At the DD-PBE0 on HSE06 geometries level, the complex formed by aluminum-site lithium and aluminum-site scandium (Li_{Al}–Sc_{Al}) in 2H-AlN (charge +1, spin 3/2, about Cs symmetry, nucleus: Al with 4 N at 1.87 to 1.89 Å, 5.1 Å from the atom with the most spin, mean of 2 alike) (remark: the isotropic part lacks core polarization) shows an a_iso(²⁷Al) of -9.10 MHz and a ²⁷Al anisotropic hyperfine constant b (A∥ = a + 2b) of 0.34 MHz.